Calculated properties

formula & case & functional & remark & result \\
\hline
otherwise bare Si(001) 2×1 surface whose outermost layer is Ge & reaction AsH* → As* + H* (decomposition of an adsorbed fragment; the group's H moves to a surface Ge atom that is bonded to its site) bridging neighbouring atoms of two dimers in one row (Ge and Ge), 2.36 nm² supercell & HSE06-D3(BJ)//r2SCAN+rVV10 & r2SCAN+rVV10 missed its lab check on barriers & barrier height ΔE‡ 1.11 eV \\
Ge(111), with one H on each top Ge atom & etch step (*Ge)SiH2(OH) + H2O(g) → *GeH + SiH2(OH)2(g) (H2O breaking the last Si-Ge back bond), 1.25 nm² cell & HSE06-D3(BJ)//r2SCAN+rVV10 & r2SCAN+rVV10 missed its lab check on barriers & E(TS) − E(adsorbed reactants) 1.24 eV; energy of the transition state with respect to the infinitely separated reactants 0.87 eV; backward activation energy E_a,b (adsorbed products as reference) 1.61 eV \\
bare monoclinic ZrO2(001) slab & etch step *Zr + *OH + HCl(g) → *Zr-Cl + H2O(g) (HCl turning OH into H2O; once the site has reacted with 1 HCl), 1.07 nm² surface cell & r2SCAN+rVV10 & not checked against measurements; a lower path may exist; the reference surface relaxed to a lower form; the surface is metastable, as it has a lower form & E(TS) − E(adsorbed reactants) 0.39 eV; energy of the transition state with respect to the infinitely separated reactants -0.24 eV; activation barrier in the backward direction from an intermediate 0.41 eV \\
fluorine-terminated (0001) surface of α-quartz SiO2 (9.7 F atoms per nm²) & etch step (*O)2SiF2 + HF(g) + NH3(g) → (*O)SiF3 + *OH + NH3(g) (HF breaking the Si-O back bond, with NH3 as the proton's relay), 1.44 nm² surface cell & r2SCAN+rVV10 & this method missed its lab check on barriers; a barrierless path may exist; a higher saddle may lie on the way; the saddle covers only a later part of the step & activation energy relative to the start of the reaction path 0.23 eV; energy of the transition state with respect to the infinitely separated reactants -0.81 eV \\